Simulation summary

Task: estimate the HSE06 result for Cs$_{3}$BAsP (space group Cc).
Answer: calculated band gap E$_{g}$ 2.29 eV

Q: What does HSE06 give for MgCdZn2Se4 (space group I-42m)?
A: The calculated band gap E$_{g}$ is 2.35 eV.